Computed values

Calculations on a surface Ru atom (bonded to H and 9 Ru, and to Si of the adsorbate; 0.1 Å above the adsorbate-free surface's top heavy atom; one of 3 alike) beside reacted SiH3(NiPr2) (split into C6H14NSi (on Ru) and 3 × H (on Ru)) on bare Ru(0001) surface (areal coverage of 0.99 per square nanometer) with PBEsol ΔSCF on r2SCAN+rVV10 geometries (remark: its lab check passed, but had no case like this; other products may be lower) yield a Ru 3d5/2 binding energy (referenced to the Fermi level, calibrated to one measured line) of 279.62 eV and a Ru 3d5/2 BE shift from the substrate signal of -0.37 eV.

With r2SCAN ΔSCF on r2SCAN+rVV10 geometries, we obtain for a surface Ru atom (bonded to 6 Al and 4 Ru, and to 2 C of the adsorbate; 0.2 Å above the adsorbate-free surface's top heavy atom) beside intact adsorbed tricarbonyl(2,3-dimethylbutadiene)ruthenium on bare RuAl(110) (coverage 1.00 per nm²) (remark: its lab check passed, but had no case like this; its calibration, in a metal, may not carry over; at best metastable, as a reacted form is lower) a Ru 3d5/2 binding energy (referenced to the Fermi level, calibrated to one measured line) of 279.24 eV.